Calculated properties

monoclinic In2Al5P2Sb5 (Cm, #8) by DFT (PBEsol) (remark: doubtful) → mean electron mass 0.45 m_e
Ta2WMoP4 (P3m1) by PET-OMat-S (machine-learned potential) → elastic constant C44 182.9 GPa, Poisson's ratio (Hill average) 0.236, longitudinal speed of sound in a polycrystal 6.070 km/s, transverse speed of sound in a polycrystal 3.568 km/s, elastic Debye temperature 475.0 K
ZrTa2RuCo (P4/mmm) by DFT (PBE) → largest spin moment on one atom 1.220 μB
tetragonal ordered Hf0.5Zr0.5CuSi2 (P4mm, #99), biaxially strained by +2% in the (001) plane, cell otherwise fixed by DFT (PBE) → mean distance to the nearest neighbour 2.587 Å, shortest distance from Hf to its first shell of neighbours 2.793 Å, longest distance from Hf to its first shell of neighbours 3.029 Å
monoclinic strontium niobium carbide SrNb2C2 (P2/m, #10) by SevenNet-l3i5 (machine-learned potential) → lowest optical phonon at the zone centre (negative if imaginary) 72.87 cm⁻¹
orthorhombic Ge3S2Se (Immm, #71) by PBE0 (remark: doubtful: the step to a band edge, which was taken from another method's bands, may not hold here) → theoretical band gap 0.00 eV
trigonal Co-Pd compound CoPd (P3m1, #156), without spin polarization by r2SCAN meta-GGA → density of states within about 0.2 eV of the Fermi level 2.613 states/eV per atom
trigonal cobalt platinum nickel silicide CoPt2Ni2Si4 (P3m1, #156), uniaxial [0001] strain of -0.5% by DFT (PBE) → volume 14.3 Å³/atom
cubic C (Fd-3m, #227), -0.5% (111) biaxial strain by r2SCAN+D3(BJ) → theoretical band gap 4.36 eV; vs expt.: unstrained C (diamond II, Fd-3m): band gap = 5.47 eV
tetragonal ordered HgS0.8Te0.2 (I-4m2, #119) by DFT (PBEsol) → lattice constant a 4.269 Å, lattice constant c 29.86 Å, density 7.684 g/cm³, mean distance to the nearest neighbour 2.585 Å
rhombohedral aluminum gallium arsenide Al3Ga4As7 (R3m, #160) by revPBE+D3(BJ) (remark: doubtful: it includes the strain energy of another functional's geometry) → energy of formation -0.30 eV/atom
cubic sodium oxide Na2O (Pn-3m, #224) by MACE-MPA-0 (machine-learned potential) → elastic constant C11 21.04 GPa, elastic constant C12 34.04 GPa, elastic constant C44 8.45 GPa